Crystal & Symmetry & Case & Functional & Remark & Result \\
\hline
BaCrN2 & P4/nmm & (0 0 1) facet & the study of adsorption in HSE06 (starting from r2SCAN's structures) & - & adsorption energy of H by HSE06 0.18 eV; adsorption energy of Cl by HSE06 -2.34 eV; adsorption energy of H less that of Cl by HSE06 2.52 eV \\
grossite (CaAl4O7) & - & (1 0 0) facet & the study of adsorption in HSE06 (starting from r2SCAN's structures) & - & adsorption energy of H by HSE06 2.28 eV \\
Al2SiTe & I-42d & (1 1 0) facet & the study of adsorption in HSE06 (starting from r2SCAN's structures) & - & adsorption energy of H by HSE06 -0.14 eV \\
Sm3AgSiS7 & P63 & (10-10) facet & the study of adsorption in HSE06 (starting from r2SCAN's structures) & at this coverage & adsorption energy of H by HSE06 1.03 eV \\
Pd3Ge2 & Cmcm & (1 3 0) facet & the study of adsorption in HSE06 (starting from r2SCAN's structures) & - & adsorption energy of H by HSE06 -0.18 eV; adsorption energy of S by HSE06 -0.298 eV; adsorption energy of H less that of S by HSE06 0.12 eV \\
Rb2Pb2Se3 & P21/c & (0 0 1) facet, slab: large & the study of adsorption in HSE06 (starting from r2SCAN+rVV10's structures) & - & adsorption energy of H by HSE06 0.85 eV \\
HfTi2Ge & Cmcm & (010) surface & the study of adsorption in HSE06 (starting from r2SCAN's structures) & - & adsorption energy of H by HSE06 -0.579 eV \\
Ta3NbCo2 & Fmm2 & (1 3 1) facet & the study of adsorption in HSE06 (starting from r2SCAN's structures) & on one of two sides that nearly tie & adsorption energy of H by HSE06 -1.19 eV; adsorption energy of CH3 by HSE06 -0.28 eV; adsorption energy of H less that of CH3 by HSE06 -0.91 eV \\